First-principles data

With HSE06, we obtain for an Os interstitial in Si (elemental silicon) (charge +1, spin 1/2, about D2d symmetry, nucleus: Si with 4 Si at 2.33 to 2.36 Å, 4.79 Å from the atom with the most spin, mean of 4 alike) (remark: sensitive to the k-mesh; the isotropic part lacks core polarization) a Si-29 contact hyperfine constant of 5.08 MHz and an axial component b of the ²⁹Si hyperfine tensor (A∥ = a + 2b) of 0.36 MHz.